formula & space group & method & real part of the dielectric constant at a wavelength of 633 nm & imaginary permittivity ε″ at 633 nm \\
\hline
La2Rh3ZnAs4 & P-4m2 & r²SCAN & 3.8 & 12 \\
Sc2Fe3Co & R-3m & r²SCAN & -7.2 & 23 \\
SrMgAu2Al & I-4m2 & r²SCAN & -18 & 12 \\
ScAgAs2 & P4/nmm & r²SCAN & 3.7 & 21 \\
Ho2Ni12P7 & P-6 & r²SCAN & -0.08 & 14 \\
YNi2Al & Pmmn & r²SCAN & -8.5 & 16 \\
Mg6Pd16Si7 & Fm-3m & r²SCAN & -9.6 & 15 \\
Ca6IrPt & P-31c & r²SCAN & -5.7 & 8.2 \\